1. (0001)-oriented A-type Lu₂O₃ surface (P3̄m1), slab thickness = 17.2 Å: DFT-PBEsol electron affinity (EA) 2.85 eV [experiment: Lu2O3 (Ia-3): electron affinity 2 eV]
2. CdCuSb (F4̄3m), V(Cd) (q = 0) defect, 24-atom supercell, elemental reference states: MACE-MPA-0 (machine-learned potential) E_f 0.41 eV
3. (112̄0)-oriented NaInSe₂ surface (R3̄m), slab thickness = 7.9 Å: DFT (LDA) valence band maximum below the vacuum level 5.64 eV
4. NbSiC₂ (P3m1), P(C) defect (site 1 of 6), 1/18 substitution: DFT-PBE ΔE_sub 0.08 eV
5. ZrSiC₂ (P3m1), V(C) (q = 0) defect (next to 1 Si and 3 Zr), 32-site supercell: SCAN theoretical largest gap near E_F 0.590 eV, theoretical highest occupied to lowest unoccupied eigenvalue gap 0.000 eV
6. PtTe2 (P-3m1), (10-10) surface, 10.5 Å film: PET-MAD-S 1.6 (machine-learned potential) surface energy per unit area 0.57 J m⁻²
7. Cs2NiF6 (Fm-3m), (110) surface, 9.4 Å film: DFT-PBEsol theoretical band gap 1.39 eV
8. (112̄0)-oriented Fe₂Ni₂AsP surface (R3̄m), slab thickness = 7.4 Å: PET-OMat-S (machine-learned potential) surface energy per unit area 1.30 J m⁻²